According to WC, Lu2O3 (lutetium oxide) (Cmcm) ((010) in-plane biaxial strain of -1%) has a calculated energy gap of 2.34 eV. When unstrained Lu2O3 (cubic, Ia-3) is measured, the band gap is 5.8 eV.
At the HLE17 level, γ-CuTi-type TiAg (+1.6% uniaxial deformation along [110], cell otherwise fixed) (remark: doubtful) shows an average band velocity magnitude at E_F of 2.599 10⁵ m/s.
According to r²SCAN, SrCaAu2Pb2 (P-3m1) (in the SrCaAu2Sn2 lattice) has an electronic DOS in a window of about ±0.2 eV centered on the Fermi energy of 0.301 states/eV per atom.
At the r²SCAN level, Cs3In3As2 (R-3m) shows a density ρ of 5.255 g/cc, a mean NN distance of 3.238 Å, a lattice parameter along the a axis of 6.138 Å, a lattice parameter c of 25.95 Å and an average of the 3 shortest interatomic distances from the As site of 2.966 Å.
At the HISS level, C5H4N2O2 (P21/m) (at 1 GPa) shows an electron band mass of 2.38 m_0.
According to HSE, KBaI2Br (Pmmm) (1.5 GPa, Pmmm initial configuration) has a calculated energy gap of 3.53 eV.
At the r²SCAN+rVV10 level, GeSnO2Br2 (P4mm) shows a formation enthalpy of -1.07 eV per atom.
According to r²SCAN, TaRh (Pnma) has a formation enthalpy of -0.45 eV per atom.
At the HSEsol level, CBr3F3Ge (C2/m) (in the CCl3F3Ge lattice) shows a calculated minimum vertical band gap of 4.654 eV and a hole effective mass (harmonic mean over directions) of 1.751 m_0.
According to vdW-DF3-opt2, Pt2S3Te (P3m1) has a mean atomic volume of 19.4 Å³/atom.
At the r²SCAN+rVV10 level, In4Ga3AlAs8 (P-4m2) (remark: doubtful: it includes the strain energy of another functional's geometry) shows a formation enthalpy of -0.40 eV per atom.
According to HSE, AgGaS2 (silver gallium sulfide) (R3m) has an electron band mass of 0.31 m_0.
According to rSCAN, B2 zinc oxide has an electronic DOS in a window of about ±0.2 eV centered on the Fermi energy of 0.044 states/eV per atom.
According to r²SCAN, Cs4RbKBi2 (P-6) has a mean atomic volume of 54.9 Å³/atom.
According to r²SCAN+D3(BJ), C4H16Cl6N2Pt (Immm) (uniaxial [100] strain of -0.8%) (remark: doubtful) has an electron band mass of 1.67 m_0.
According to r²SCAN, Ca2SbPO6 (Cmcm) has an electron band mass of 0.90 m_0.
According to PBE+U, RbLi6VO6 (R-3m) has a lattice parameter along the a axis of 8.175 Å and a lattice parameter c of 7.187 Å.
At the HSE level, Al2NbVO8 (Pmma) shows a calculated minimum vertical band gap of 4.662 eV.
According to HSE, Cd5ZnSSe5 (P3m1) (-1% biaxial strain in the (0001) plane) has a calculated energy gap of 1.54 eV.
At the PET-OMAD-S (machine-learned potential) level, Zn2SnSiBi4 (I-4) shows a lowest Γ-point phonon frequency excluding acoustic modes (imaginary reported as negative) of 28.41 cm-1.
According to PBEsol+D3, SbS (P-3m1) ((0001) in-plane biaxial strain of -0.5%) (remark: doubtful: it relaxed to a cell whose proportions differ from the given one's by over 8%) has a strain energy of 0.374 meV per atom and an avg. in-plane stress (+ = tension) of -0.502 GPa.
According to SCAN0, GdSbSO2 (Cm) has a net spin moment of 1.40 μB/atom.
According to PET-OMAD-S (machine-learned potential), ε-Cu3Sn (Pmmn) (uniaxial [010] strain of -2.4%) has a strain energy of 2.998 meV per atom and a uniaxial stress σ (positive in tension) of -3.084 GPa.
At the SOGGA level, Fe3Ni (Immm) (P = 2 GPa) shows a mean atomic volume of 10.9 Å³/atom.